Simulation summary

* HfTiNi2 (010) surface [No. 11], slab thickness = 7.9 Å: DFT (LDA) density of states N(E) averaged over approximately EF ± 0.2 eV 0.953 states/eV per atom
* InGa6Sb7 [No. 1], neutral Sb vacancy (site 4 of 4), 28-atom simulation cell: DFT (r2SCAN) theoretical E_LUMO − E_HOMO 0.000 eV
* Ta4NbW [No. 123]: DFT (PBEsol) cell volume per atom 17.2 Å^3/atom
* BaSnO2 [No. 59]: DFT (r2SCAN) (remark: doubtful) effective mass of electrons 0.95 mₑ
* Ti2Rh5Si [No. 55], neutral Ti vacancy, 32-atom simulation cell, with respect to the elemental phases: optB88-vdW (remark: doubtful: it includes the strain energy of another functional's geometry) E_f 3.44 eV
* MgIn2Te4 [No. 40]: WC harmonic mean of the directional hole effective masses 0.437 mₑ
* Pt4Ni3 [No. 146]: DFT (PBEsol) density of states N(E) averaged over approximately EF ± 0.4 eV 1.485 states/eV per atom, DOS spin polarization near EF -36.54 %, largest single-site spin moment (m_max) 0.735 μB
* Rb2IrO2F4 [C2/m], (110) surface, 5.2 Å film: DFT (r2SCAN) E_vac − E_VBM 4.23 eV
* CaCuIn [No. 157], neutral Cu vacancy (next to 3 Ca and 6 In), 27-atom simulation cell: r2SCAN-L density of states N(E) averaged over approximately EF ± 0.4 eV 0.559 states/eV per atom
* Au4CuGa (010) surface [No. 65], slab thickness = 16.3 Å: vdW-DF-C09 WF 4.87 eV
* SrCu3O4 [No. 65]: PBE0-1/3 (remark: doubtful) theoretical maximum bandgap in the neighbourhood of the Fermi energy 4.801 eV, theoretical E_LUMO − E_HOMO 4.801 eV, largest single-site spin moment (m_max) 0.700 μB
* VSn2Se6 [P-31m]: MS0 theoretical energy gap 0.00 eV
* Ti3InN2 [P63/mmc], neutral H interstitial, 48-atom cell, from the pure elements: DFT (r2SCAN) E_f 0.51 eV
* K6InTe4Cl [No. 186]: DFT (LDA) theoretical maximum bandgap in the neighbourhood of the Fermi energy 1.808 eV, theoretical E_LUMO − E_HOMO 1.808 eV
* ZrTi2Re8Al [No. 156]: DFT (PBEsol) density of states N(E) averaged over approximately EF ± 0.4 eV 0.795 states/eV per atom, formation energy referenced to the P3m1 phases of Ti3Re8Al and Zr3Re8Al -3.363 meV atom⁻¹
* NbAg [No. 221]: RPA@r2SCAN mixing enthalpy (reference states: Nb and Ag, both in space group Im-3m) 490.7 meV atom⁻¹
* Nb2CSe2 [No. 164]: rVV10 formation energy per atom -0.76 eV/atom
* Sc6IrAs2 (10-10) surface [No. 189], slab thickness = 12.6 Å: HSE12s WF 3.02 eV
* TiNi2ZnAl4 [No. 139], Sc incorporated on the Ti sublattice, 1/4 substitution: hybrid DFT (HSE06) (remark: doubtful: it includes the strain energy of another functional's geometry) substitution energy 0.16 eV
* Fe3S [I-4], (100) surface, 8.9 Å film: GAM density of states N(E) averaged over approximately EF ± 0.2 eV 0.854 states/eV per atom, DOS spin polarization near EF -50.09 %, largest single-site spin moment (m_max) 2.834 μB
* PbCd5Se6 [R3], S substituting for Se (site 2 of 4), 1 in 24: DFT (PBEsol) substitution energy -0.01 eV
* UOs2Si2 [No. 12], neutral Os vacancy, 30-atom simulation cell, with respect to the elemental phases: DFT (LDA) (remark: doubtful: it includes the strain energy of another functional's geometry) E_f 1.81 eV
* LuScO3 [Pnma], (100) surface, 5.6 Å film: r2SCAN+rVV10 specific surface energy 1.73 J/m2
* Nb2Cu3Al [P63/mmc]: HSEsol density of states N(E) averaged over approximately EF ± 0.4 eV 0.555 states/eV per atom, DOS spin polarization near EF -46.09 %, largest single-site spin moment (m_max) 0.674 μB
* Sc2ZrCo3 [No. 123], Ta incorporated on the Sc sublattice, 1/8 substitution: r2SCAN+rVV10 density of states N(E) averaged over approximately EF ± 0.4 eV 0.412 states/eV per atom, DOS spin polarization near EF 48.71 %, largest single-site spin moment (m_max) 1.267 μB
* Si3Ge2Sn [No. 8], Ga incorporated on the Sn sublattice (next to 4 Ge), 1/6 substitution: DFT (r2SCAN) a 17.64 Å, cell length b 3.965 Å, lattice parameter c 8.031 Å, average distance from the dopant site to its 4 nearest neighbors 2.439 Å, atomic volume change ΔΩ/Ω0 -1.344 %
* Ga5N2As2Sb [R3m], (11-20) surface, 7.4 Å film: MACE-MPA-0 (machine-learned potential) specific surface energy 0.06 J/m2
* NbMo2 [P-3m1]: PBEsol+DMFT max. long-lived d moment (PM state) 0.069 μB, maximum equal-time d-shell moment 1.763 μB, QP mass enhancement 1.095
* Fe5Co3B4 [Cm], neutral B vacancy (next to 2 B, 1 Co and 7 Fe), 36-atom cell, from the pure elements: PET-OMat-S (machine-learned potential) E_f 1.37 eV
* RuNi4Ga5 [No. 123]: r2SCAN+rVV10 cell volume per atom 12.2 Å^3/atom
* LiBaBO3 [P21/c], Zn substituting for B, 25% Zn: DFT (PBEsol) theoretical maximum bandgap in the neighbourhood of the Fermi energy 3.910 eV, theoretical E_LUMO − E_HOMO 0.000 eV
* Ga3Al2P4Sb [R3m], (11-20) surface, 3.9 Å film: HISS theoretical minimum direct band gap 2.829 eV